{"compound": "La2MoO12Te3", "space_group": "Pnma, no. 62", "system": "bismuth substituting for tellurium (6-fold site), 1 in 12", "method": "DFT-HSE06", "computed largest Eg near the Fermi energy [eV]": 3.175, "computed energy gap between occupied and unoccupied states [eV]": 1.452, "net μ_spin per cell [Bohr magnetons]": 1, "maximum spin magnetic moment on a single atom [Bohr magnetons]": 0.360}
{"compound": "N4NbZr4(100) surface", "space_group": "I4/m, no. 87", "system": "7.1 Å film", "method": "HSEsol", "mean density of states in a window of roughly ±0.2 eV centred on EF [states/eV per atom]": 0.279}
{"compound": "AuPd2Zn(110) surface", "space_group": "Fm-3m, no. 225", "system": "6.6 Å film", "method": "DFT-HSE06", "remark": "doubtful: it includes the strain energy of another functional's geometry", "γ_surf [J/m²]": 1.2}
{"compound": "Sc2Pd5Au5", "space_group": "C2/m", "system": "Cd substituting for Au (next to 4 Au, 6 Pd and 2 Sc), 1 in 15", "method": "DFT-r2SCAN", "unit cell dimension a [Å]": 12.32, "lattice parameter b [Å]": 3.950, "c-axis lattice parameter [Å]": 9.130, "doped-site bond distance d_avg, averaged over the 12 nearest neighbours [Å]": 2.887, "relative change in volume per atom [%]": 0.327}